With r2SCAN, we obtain for Mo2 O15 Te2 W1 (space group Cc) a calculated bandgap energy of 2.14 eV.
With HSE06, we obtain for Be2 Cl6 Mg1 (space group P21/c) a calculated bandgap energy of 6.51 eV.
Calculations on Ca1 Cl2 Cs1 I1 (space group I4/mcm) with DD-r²SCANH with spin-orbit coupling yield a calculated bandgap energy of 7.42 eV.
Calculations on Ca1 Cu3 Zn2 (space group Cmmm) with PBEsol yield a calculated bandgap energy of 0.00 eV.
With r2SCAN, we obtain for LiZrIn2 (space group Fm-3m) a calculated bandgap energy of 0.00 eV.
With an optimally tuned hybrid with spin-orbit coupling, we obtain for MgBAsO4 (space group Pnma) a calculated bandgap energy of 6.81 eV.
Calculations on Ge2Sb2Se3S2 (space group P-3m1) with optB86b-vdW yield a calculated bandgap energy of 0.00 eV.
With r²SCAN+D4, we obtain for PNCl2 (space group Cmc21) a calculated bandgap energy of 4.89 eV.
With HSE06, we obtain for Mg1 O8 Ti2 Zn3 (space group C2/m) a calculated bandgap energy of 4.08 eV.
With r2SCAN, we obtain for Al1 Mo1 Ti2 (space group Fm-3m) a calculated bandgap energy of 0.00 eV.
Calculations on Ga1 K2 Na1 P2 (space group Ibam) with HSE06 yield a calculated bandgap energy of 2.23 eV.
With HSE06, we obtain for Rh1 S1 Sb1 (space group P213) a calculated bandgap energy of 1.51 eV.
Calculations on Pt2 S3 Tl1 (space group P-3m1) with r2SCAN yield a calculated bandgap energy of 1.14 eV.
With HSE06, we obtain for Au1 Cs1 H2 O2 (space group P1) a calculated bandgap energy of 4.79 eV.
With HSE06, we obtain for H1 Li3 Se1 (space group P63/mmc) a calculated bandgap energy of 4.71 eV.
Calculations on Ag1 Ga1 Se4 Zn2 (space group I-4) with HSE06 yield a calculated bandgap energy of 1.58 eV.